Calculated properties

[r²SCAN] Pd5Au2Ga (I4/mmm): average Pd Bader charge = -0.10 e, average Au Bader charge = -0.11 e, average Ga Bader charge = 0.72 e
[r²SCAN] RhIr5 (No. 123): average Rh Bader charge = 0.09 e, average Ir Bader charge = -0.02 e
[r²SCAN] CrV4S8 (P63/mmc): average Cr Bader charge = 1.37 e, average V Bader charge = 1.44 e, average S Bader charge = -0.89 e
[r2SCAN+rVV10] C4H14MgN2O10P2 (P21): average N Bader charge = -1.15 e, average H Bader charge = 0.25 e, average Mg Bader charge = 1.78 e, average C Bader charge = 1.04 e, average P Bader charge = 3.66 e, average O Bader charge = -1.45 e
[r²SCAN] TiCoIrGa (No. 216): average Ti Bader charge = 1.49 e, average Co Bader charge = -0.18 e, average Ir Bader charge = -1.71 e, average Ga Bader charge = 0.39 e
[r²SCAN] Y2Co14B (No. 136): average Y Bader charge = 1.68 e, average Co Bader charge = -0.20 e, average B Bader charge = -0.56 e
[r²SCAN] CoAl3 (No. 12): average Co Bader charge = -4.39 e, average Al Bader charge = 1.46 e
[r²SCAN] Lu(TeO3)F (No. 11): average Lu Bader charge = 2.32 e, average Te Bader charge = 2.34 e, average O Bader charge = -1.28 e, average F Bader charge = -0.82 e
[r²SCAN] CrCoNi14 (No. 38): average Cr Bader charge = 0.78 e, average Co Bader charge = 0.06 e, average Ni Bader charge = -0.06 e
[r²SCAN] orthorhombic KBF4: average K Bader charge = 0.93 e, average B Bader charge = 2.52 e, average F Bader charge = -0.86 e
[r²SCAN] Ir2In2Ga (No. 71): average Ir Bader charge = -1.10 e, average In Bader charge = 0.79 e, average Ga Bader charge = 0.62 e
[r²SCAN] Bi2MgO5 (No. 63): average Bi Bader charge = 2.22 e, average Mg Bader charge = 1.77 e, average O Bader charge = -1.24 e